Crystal & Case & Functional & Remark & Result \\
\hline
Pca2_1 HfO2 (001) slab in vacuum (6 cation layers) & polar axis c, 1×2 cell, with 2 × (OH⁻ added on the positive face and H⁺ added on the negative face), doped with 1 N for O and 1 F for O per 52 Å² cell, dopants in the outermost cation layer at the polarization's negative face & r²SCAN on r²SCAN+rVV10 geometries & not checked against measurements; sensitive to the arrangement of H & vacuum-level step change ΔΔE_vac (doped minus undoped, positive minus negative side of the polarisation) -0.92 eV \\
Pca2_1 HfO2 (001) slab in vacuum (6 cation layers) & P ∥ c, 1×2 supercell of area 52 Å², 2 OH⁻/H⁺ adsorbate pairs on the +/− polar faces, 2 Al on Hf sites plus 1 V_O, dopants in the first cation layer at the − face & LDA on r²SCAN+rVV10 geometries & not checked against measurements; sensitive to the arrangement of H & vacuum-level step change ΔΔE_vac (doped minus undoped, positive minus negative side of the polarisation) -0.26 eV \\
a free-standing (001) film of 6 cation layers cut from polar orthorhombic (Pca21) HfO2 & polar axis c, 1×2 cell, with 2 × (OH⁻ added on the positive face and H⁺ added on the negative face), doped with 2 Dy for Hf and 1 O vacancy per 52 Å² cell, dopants in the outermost cation layer at the polarization's positive face & r²SCAN+rVV10 & not checked against measurements; includes a lasting rearrangement of the host; sensitive to the arrangement of H & vacuum-level step change ΔΔE_vac (doped minus undoped, positive minus negative side of the polarisation) 0.08 eV \\
Pca2_1 ZrO2 (001) slab in vacuum (6 cation layers) & polar axis along c, 1×2 supercell (53 Å²) with 2 OH⁻ adsorbed on the positive surface and 2 H⁺ on the negative surface, 1 Sr substituting for Zr and 1 oxygen vacancy, dopants in the outermost cation layer of the positive polar surface & PBEsol on r²SCAN+rVV10 geometries & not checked against measurements; sensitive to the arrangement of H & vacuum-level step change ΔΔE_vac (doped minus undoped, positive minus negative side of the polarisation) 0.52 eV \\
Pca2_1 HfO2 (001) slab in vacuum (6 cation layers) & polar axis c, 1×2 cell, with 2 × (OH⁻ added on the positive face and H⁺ added on the negative face), doped with 1 Si for Hf per 52 Å² cell, dopants in the middle layers & PBEsol on r²SCAN+rVV10 geometries & not checked against measurements; sensitive to the arrangement of H; its sign can depend on which middle layer the dopants took & vacuum-level step change ΔΔE_vac (doped minus undoped, positive minus negative side of the polarisation) 0.95 eV \\
Pca2_1 Hf0.5Zr0.5O2 (001) slab in vacuum (6 cation layers) & polar axis c, Hf and Zr in alternate planes, 1×2 cell, with 2 × (OH⁻ added on the positive face and H⁺ added on the negative face), doped with 2 Y for Hf and 1 O vacancy per 53 Å² cell, dopants in the outermost cation layer at the polarization's negative face & LDA on r²SCAN+rVV10 geometries & not checked against measurements; sensitive to the arrangement of H & vacuum-level step change ΔΔE_vac (doped minus undoped, positive minus negative side of the polarisation) -0.78 eV \\
Pca2_1 ZrO2 (001) slab in vacuum (6 cation layers) & polar axis c, 1×2 cell, with 2 × (OH⁻ added on the positive face and H⁺ added on the negative face), doped with 1 Al for Zr and 1 interstitial H per 53 Å² cell, dopants in the outermost cation layer at the polarization's negative face & r²SCAN on r²SCAN+rVV10 geometries & not checked against measurements; sensitive to the arrangement of H & vacuum-level step change ΔΔE_vac (doped minus undoped, positive minus negative side of the polarisation) -1.42 eV \\
Pca2_1 Hf0.5Zr0.5O2 (001) slab in vacuum (6 cation layers) & polar axis c, Hf and Zr in alternate planes, 1×2 cell, with 2 × (OH⁻ added on the positive face and H⁺ added on the negative face), doped with 2 N for O and 1 O vacancy per 53 Å² cell, dopants in the outermost cation layer at the polarization's positive face & PBEsol on r²SCAN+rVV10 geometries & not checked against measurements; includes a lasting rearrangement of the host; sensitive to the arrangement of H & vacuum-level step change ΔΔE_vac (doped minus undoped, positive minus negative side of the polarisation) 0.32 eV \\
Pca2_1 HfO2 (001) slab in vacuum (6 cation layers) & polar axis along c, 1×2 supercell (52 Å²) with 2 OH⁻ adsorbed on the positive surface and 2 H⁺ on the negative surface, 1 Mg substituting for Hf and 1 oxygen vacancy, dopants in the outermost cation layer of the positive polar surface & PBEsol on r²SCAN+rVV10 geometries & not checked against measurements; sensitive to the arrangement of H & vacuum-level step change ΔΔE_vac (doped minus undoped, positive minus negative side of the polarisation) -0.26 eV \\
Pca2_1 HfO2 (001) slab in vacuum (6 cation layers) & bulk P ∥ c, 1×2 cell, 2 × [OH⁻(ads) on the +P face, H⁺(ads) on the −P face] + 2 Nd_Hf + 1 V_O per 52 Å² cell, central layers doped & LDA on r²SCAN+rVV10 geometries & not checked against measurements; the doped film is only metastable; sensitive to the arrangement of H; its sign can depend on which middle layer the dopants took & vacuum-level step change ΔΔE_vac (doped minus undoped, positive minus negative side of the polarisation) -1.41 eV \\
Pca2_1 Hf0.5Zr0.5O2 (001) slab in vacuum (6 cation layers) & polar axis c, Hf and Zr in alternate planes, 1×2 cell, with 2 × (OH⁻ added on the positive face and H⁺ added on the negative face), doped with 1 Ge for Hf per 53 Å² cell, dopants in the middle layers & r²SCAN+rVV10 & not checked against measurements; sensitive to the arrangement of H; its sign can depend on which middle layer the dopants took & vacuum-level step change ΔΔE_vac (doped minus undoped, positive minus negative side of the polarisation) 0.47 eV \\
Pca2_1 Hf0.5Zr0.5O2 (001) slab in vacuum (6 cation layers) & polar axis c, Hf and Zr in alternate planes, 1×2 cell, with 2 × (OH⁻ added on the positive face and H⁺ added on the negative face), doped with 1 Si for Hf per 53 Å² cell, dopants in the outermost cation layer at the polarization's negative face & PBEsol on r²SCAN+rVV10 geometries & not checked against measurements; includes a lasting rearrangement of the host; sensitive to the arrangement of H & vacuum-level step change ΔΔE_vac (doped minus undoped, positive minus negative side of the polarisation) -1.30 eV \\
Pca2_1 HfO2 (001) slab in vacuum (6 cation layers) & polar axis along c, 1×2 supercell (52 Å²) with 2 OH⁻ adsorbed on the positive surface and 2 H⁺ on the negative, 1 Ti substituting for Hf in the positive surface's outermost cation layer & PBEsol on r²SCAN+rVV10 geometries & not checked against measurements; sensitive to the arrangement of H & vacuum-level step change ΔΔE_vac (doped minus undoped, positive minus negative side of the polarisation) -0.11 eV \\
Pca2_1 HfO2 (001) slab in vacuum (6 cation layers) & bulk P ∥ c, 1×2 cell, 2 × [OH⁻(ads) on the +P face, H⁺(ads) on the −P face] + 2 Sc_Hf + 1 V_O per 52 Å² cell, central layers doped & LDA on r²SCAN+rVV10 geometries & not checked against measurements; sensitive to the arrangement of H; its sign can depend on which middle layer the dopants took & vacuum-level step change ΔΔE_vac (doped minus undoped, positive minus negative side of the polarisation) -1.38 eV \\
Pca2_1 HfO2 (001) slab in vacuum (6 cation layers) & polar axis along c, 1×2 supercell (52 Å²) with 2 OH⁻ adsorbed on the positive surface and 2 H⁺ on the negative surface, 2 Lu substituting for Hf and 1 oxygen vacancy, dopants in the outermost cation layer of the positive polar surface & r²SCAN on r²SCAN+rVV10 geometries & not checked against measurements; includes a lasting rearrangement of the host; sensitive to the arrangement of H & vacuum-level step change ΔΔE_vac (doped minus undoped, positive minus negative side of the polarisation) -0.10 eV \\
Pca2_1 Hf0.5Zr0.5O2 (001) slab in vacuum (6 cation layers) & polar axis c, Hf and Zr in alternate planes, 1×2 cell, with 2 × (OH⁻ added on the positive face and H⁺ added on the negative face), doped with 2 Gd for Hf and 1 O vacancy per 53 Å² cell, dopants in the outermost cation layer at the polarization's positive face & r²SCAN on r²SCAN+rVV10 geometries & not checked against measurements; includes a lasting rearrangement of the host; sensitive to the arrangement of H & vacuum-level step change ΔΔE_vac (doped minus undoped, positive minus negative side of the polarisation) 0.02 eV \\
Pca2_1 Hf0.5Zr0.5O2 (001) slab in vacuum (6 cation layers) & polar axis c, Hf and Zr in alternate planes, 1×2 cell, with 2 × (OH⁻ added on the positive face and H⁺ added on the negative face), doped with 1 La for Hf and 1 interstitial H per 53 Å² cell, dopants in the outermost cation layer at the polarization's positive face & r²SCAN+rVV10 & not checked against measurements; sensitive to the arrangement of H & vacuum-level step change ΔΔE_vac (doped minus undoped, positive minus negative side of the polarisation) -0.54 eV \\
Pca2_1 Hf0.5Zr0.5O2 (100) slab in vacuum (6 cation layers) & polar axis c, Hf and Zr in alternate planes, 1×2 cell, bare, doped with 1 Sr for Hf and 1 O vacancy per 51 Å² cell, dopants in the middle layers & r²SCAN+rVV10 & not checked against measurements; its sign can depend on which middle layer the dopants took & Δ(ΔE_vac) on doping (higher minus lower vacuum-level face of the undoped film) -0.61 eV \\
Pca2_1 ZrO2 (001) slab in vacuum (6 cation layers) & polar axis c, 1×2 cell, with 2 × (OH⁻ added on the positive face and H⁺ added on the negative face), doped with 1 Ti for Zr per 53 Å² cell, dopants in the middle layers & PBEsol on r²SCAN+rVV10 geometries & not checked against measurements; sensitive to the arrangement of H; its sign can depend on which middle layer the dopants took & vacuum-level step change ΔΔE_vac (doped minus undoped, positive minus negative side of the polarisation) 0.04 eV \\
Pca2_1 HfO2 (001) slab in vacuum (6 cation layers) & polar axis along c, 1×2 supercell (52 Å²) with 2 OH⁻ adsorbed on the positive surface and 2 H⁺ on the negative surface, 2 In substituting for Hf and 1 oxygen vacancy, dopants in the outermost cation layer of the positive polar surface & r²SCAN on r²SCAN+rVV10 geometries & not checked against measurements; includes a lasting rearrangement of the host; sensitive to the arrangement of H & vacuum-level step change ΔΔE_vac (doped minus undoped, positive minus negative side of the polarisation) 0.70 eV \\
a free-standing (001) film of 6 cation layers cut from polar orthorhombic (Pca21) HfO2 & polar axis c, 1×2 cell, with 2 × (OH⁻ added on the positive face and H⁺ added on the negative face), doped with 1 Ca for Hf and 1 O vacancy per 52 Å² cell, dopants in the outermost cation layer at the polarization's positive face & LDA on r²SCAN+rVV10 geometries & not checked against measurements; sensitive to the arrangement of H & vacuum-level step change ΔΔE_vac (doped minus undoped, positive minus negative side of the polarisation) 0.75 eV \\
Pca2_1 HfO2 (001) slab in vacuum (6 cation layers) & polar axis c, 1×2 cell, with 2 × (OH⁻ added on the positive face and H⁺ added on the negative face), doped with 1 La for Hf and 1 F for O per 52 Å² cell, dopants in the outermost cation layer at the polarization's negative face & r²SCAN on r²SCAN+rVV10 geometries & not checked against measurements; sensitive to the arrangement of H & vacuum-level step change ΔΔE_vac (doped minus undoped, positive minus negative side of the polarisation) 0.23 eV \\
a free-standing (001) film of 6 cation layers cut from polar orthorhombic (Pca21) HfO2 & polar axis c, 1×2 cell, with 2 × (OH⁻ added on the positive face and H⁺ added on the negative face), doped with 1 Ba for Hf and 1 O vacancy per 52 Å² cell, dopants in the middle layers & r²SCAN+rVV10 & not checked against measurements; the doped film is only metastable; includes a lasting rearrangement of the host; sensitive to the arrangement of H; its sign can depend on which middle layer the dopants took & vacuum-level step change ΔΔE_vac (doped minus undoped, positive minus negative side of the polarisation) -0.47 eV \\
a free-standing (001) film of 6 cation layers cut from polar orthorhombic (Pca21) HfO2 & polar axis c, 1×2 cell, with 2 × (OH⁻ added on the positive face and H⁺ added on the negative face), doped with 2 Sm for Hf and 1 O vacancy per 52 Å² cell, dopants in the outermost cation layer at the polarization's positive face & r²SCAN on r²SCAN+rVV10 geometries & not checked against measurements; includes a lasting rearrangement of the host; sensitive to the arrangement of H & vacuum-level step change ΔΔE_vac (doped minus undoped, positive minus negative side of the polarisation) -0.31 eV \\